{"formula": "one H₂S molecule on unsupported graphene containing a single-hexagon pore of six vacant sites", "xc": "r²SCAN+rVV10", "remark": "r2SCAN+rVV10 missed its lab check on the few such cases measured; the molecule can also react with the sheet", "adsorption energy (in its physisorption well, negative if bound) [eV]": -0.274}
{"formula": "one H₂ molecule on suspended monolayer h-BN containing an 16-atom pore of four rings fused as in pyrene, edged by 10 atoms each terminated with one H", "case": "relaxed defect asymmetric between its two sides, one designated the upper", "xc": "RPBE-D3(0) on r²SCAN+rVV10 geometries", "remark": "r2SCAN+rVV10 missed its lab check on the few such cases measured", "adsorption energy (in its physisorption well on the upper side, negative if bound) [eV]": -0.107}
{"formula": "atomic H on the Mo(111) surface", "case": "1.9 H atoms/nm², most stable site", "xc": "BEEF-vdW on rescaled rev-vdW-DF2 geometries", "remark": "the same calculation in rev-vdW-DF2 missed its lab check on pure metals", "adsorption energy (H taken from gaseous ½ H2, negative if exothermic) [eV]": -0.47}